First-principles data

[r2SCAN+rVV10] AgCl₈Li₂Np (#2): hole effective density of states (Nv) at 300 K = 3e+20 cm^-3, energy separation to the next valence band of the same spin = 0.04 eV, splitting between the highest spin-up and highest spin-down valence states = 0.10 eV
[r2SCAN+U+rVV10] MnC6O6N2H6S2F6 (P-1): hole effective density of states (Nv) at 300 K = 5.5e+20 cm^-3, energy separation to the next valence band of the same spin = 0.06 eV, splitting between the highest spin-up and highest spin-down valence states = 1.26 eV
[r2SCAN+rVV10] AmCl₈K₂ (#12): hole effective density of states (Nv) at 300 K = 4.1e+20 cm^-3, energy separation to the next valence band of the same spin = 0.00 eV, splitting between the highest spin-up and highest spin-down valence states = 0.17 eV
[r2SCAN+rVV10] Br₆InPa (#12): hole effective density of states (Nv) at 300 K = 6.9e+19 cm^-3, splitting of the top two valence bands = 0.73 eV
[r2SCAN+U] Mn₅(SO₃)₂(SO₄)(OH)₄·2H₂O (#11): hole effective density of states (Nv) at 300 K = 8.1e+20 cm^-3, energy separation to the next valence band of the same spin = 0.00 eV, splitting between the highest spin-up and highest spin-down valence states = 0.28 eV
[r2SCAN+U] titanium borate (#15): hole effective density of states (Nv) at 300 K = 2.3e+20 cm^-3, energy separation to the next valence band of the same spin = 0.09 eV, splitting between the highest spin-up and highest spin-down valence states = 2.69 eV
[r2SCAN+U] F₅O₃V₄ (#8): hole effective density of states (Nv) at 300 K = 2.2e+20 cm^-3, energy separation to the next valence band of the same spin = 0.17 eV
[r2SCAN+rVV10] Cs₂NaCmBr₆ (#225): hole effective density of states (Nv) at 300 K = 2.1e+20 cm^-3, energy separation to the next valence band of the same spin = 0.00 eV, splitting between the highest spin-up and highest spin-down valence states = 0.18 eV
[r2SCAN+U] YMo16O44 (P1): hole effective density of states (Nv) at 300 K = 1.7e+20 cm^-3, energy separation to the next valence band of the same spin = 0.03 eV, splitting between the highest spin-up and highest spin-down valence states = 0.09 eV
[r2SCAN+U] AmCrO₆Sr₂ (#14): hole effective density of states (Nv) at 300 K = 2.3e+20 cm^-3, energy separation to the next valence band of the same spin = 0.00 eV, splitting between the highest spin-up and highest spin-down valence states = 1.31 eV
[r2SCAN+rVV10] AgF₆H₂ (#12): hole effective density of states (Nv) at 300 K = 5.1e+20 cm^-3, energy separation to the next valence band of the same spin = 0.03 eV
[r2SCAN] CrHS₂ (#62): hole effective density of states (Nv) at 300 K = 2.8e+19 cm^-3, energy separation to the next valence band of the same spin = 0.15 eV, splitting between the highest spin-up and highest spin-down valence states = 0.43 eV